| Formula | Space group | Case | Theory | Remark | Result |
|---|---|---|---|---|---|
| Al | Fm-3m | Cu_Al + O_i defect complex, 108-site supercell | PBEsol on rescaled r2SCAN geometries | not checked against measurements; may not be converged with the k-mesh; only an order of magnitude, with no vibrational entropy | log₁₀ K_eq for the pairing reaction X + Y ⇌ XY at 100 °C (dilute limit, concentrations normalized per host atom) 1.6 |
| Rh | Fm-3m | Ti_Rh + C_i defect complex, 108-site supercell | RPBE on rescaled r2SCAN geometries | not checked against measurements; only an order of magnitude, with no vibrational entropy | log₁₀ K_eq for the pairing reaction X + Y ⇌ XY at 100 °C (dilute limit, concentrations normalized per host atom) 2.4; log₁₀ K_eq for the pairing reaction X + Y ⇌ XY at 400 °C (dilute limit, concentrations normalized per host atom) 2.0 |
| NiSi | Pnma | off-center C_Ni paired with off-center N_Ni, MnP type structure, 96-site supercell | PBEsol on rescaled r2SCAN geometries | not checked against measurements; may include binding to the vacancies beside the guests; the two sharing one site, which wasn't tried, may be lower; the interaction reaches far, so further shells and periodic images may matter; only an order of magnitude, with no vibrational entropy | log₁₀ K_eq for the pairing reaction X + Y ⇌ XY at 100 °C (dilute limit, concentrations normalized per host atom) 16.1; log₁₀ K_eq for the pairing reaction X + Y ⇌ XY at 400 °C (dilute limit, concentrations normalized per host atom) 9.1 |